Simulation summary

Q: What does r2SCAN give for NiPdSi2 (P21) (+4.5% biaxial strain in the (100) plane)?
A: The mean atomic volume is 13.1 Å^3/atom.

Q: What does LDA give for Hf<sub>2</sub>CO (R-3m)?
A: The enthalpy of formation is -2.08 eV per atom.

Q: What does PBE give for MgMn2Se3 (Cmcm) (+1.5% biaxial strain in the (001) plane)?
A: The distance from selenium to the furthest atom in its first coordination sphere is 2.775 Å and the (001) out-of-plane strain is -0.916 %.

Task: estimate the PBEsol result for AlHf<sub>3</sub>C (Pm-3m).
Answer: density of states within about 0.2 eV of the Fermi energy 0.481 states/eV per atom, modulus of rigidity (Hill average) 82.17 GPa, VRH-averaged elastic modulus E 210.4 GPa, elastic tensor component C<sub>11</sub> 315.0 GPa, elastic tensor component C<sub>12</sub> 81.54 GPa and elastic tensor component C<sub>44</sub> 64.76 GPa

Q: What does SevenNet-0 (machine-learned potential) give for PdSb<sub>3</sub> (Im-3)?
A: The mean atomic volume is 27.0 Å^3/atom.

Q: What does rigid-ion Morse (force field) give for Zn2SnSiO6 (R3)?
A: The mean atomic volume is 10.1 Å^3/atom.

When Si (Fd-3m) is measured, the bulk modulus is 98.8 GPa (isothermal).
Task: estimate the SCC-DFTB (tight binding) result for hexagonal diamond silicon.
Answer: bulk modulus B<sub>0</sub> 98 GPa

Q: What does WC give for a sheet of gallium(II) sulfide (ε<sub>biax</sub> = +2.4% in plane)?
A: The energy relative to the unstrained structure is 9.950 meV atom⁻¹ and the average in-plane stress (tensile positive) is 2.218 N/m.